C on Ga's site with added H near the interface of Si3N4 on the polar faces of GaN, interface 1 (Si3N4 on Ga-polar GaN(0001)), 5.7 Å into the GaN by HISS (remark: one site in one model; a metastable level in HSE06; the passivant doesn't stay bonded at the defect; the same calculation in HSE06 missed its lab check) => defect transition level (+2/+1) above E_V of GaN 2.81 eV, defect transition level (+1/0) above E_V of GaN 2.52 eV
complex of one oxygen vacancy and 2 hydrogen atoms near the interface of SiO2 on the polar surfaces of GaN, GaN(0001)/a-SiO2, Ga face, interface 1, distance 0.7 Å into a-SiO2 by HISS (remark: one site in one model; one charge is only metastable; the passivant doesn't stay bonded at the defect; the same calculation in HSE06 missed its lab check) => defect transition level (+3/+2) above E_V of GaN -0.54 eV